Within r2SCAN0, KCa23Zr3TaO32 (Amm2) is found to have a calculated energy band gap of 6.72 eV. Pb4ZrTiO12 (Cmmm) was studied in r2SCAN+rVV10, where its shear modulus G equals 69 GPa and its Young's modulus equals 183 GPa. Within r2SCAN+rVV10, Nb3SeS4 (No. 156) (remark: the magnetic order is undecided) is found to have a magnetic moment per atom of 0.15 μB per atom. AcNi2As2 (No. 62) was studied in GGA-PBEsol, where its bulk modulus equals 108 GPa. the (101) epsilon-Ti2N surface was studied in r²SCAN, where its WF equals 3.03 eV. Within r²SCAN, MgSe (No. 194) is found to have a shear modulus G of 19 GPa and a Young's modulus of 50 GPa. CdInAsTe (No. 26) was studied in r2SCAN+rVV10, where its shear modulus G equals 20 GPa and its Young's modulus equals 52 GPa. Within r2SCAN+U, CuMgVO4 (No. 63) is found to have a formation energy per atom of -2.21 eV per atom. SnGe7 (I-42m) was studied in HSE, where its magnetic moment per atom equals 0.00 μB per atom. Sr2Sc2O5 (No. 46) was studied in HSE, where its magnetic moment per atom equals 0.00 μB per atom. Within r²SCAN, the (102) BeZnSn2As4 surface (No. 82) is found to have a surface energy per unit area of 0.78 J m-2. ScGeS3 (No. 148) was studied in r²SCAN, where its calculated energy band gap equals 1.44 eV. Mg4ZnS5 (No. 4) was studied in r²SCAN (remark: no self-trapped carrier was found), where its hole self-trapping energy equals 0.00 eV. Within r2SCAN+rVV10, the (010) orthorhombic antiperovskite Ca3AsN surface is found to have a surface energy per unit area of 1.01 J m-2. Within HSE, GeTaO4F (No. 85) is found to have a formation energy per atom of -2.42 eV per atom. Within r²SCAN, the (0001) Ti2HgBC surface (No. 166) is found to have a surface energy per unit area of 0.98 J m-2.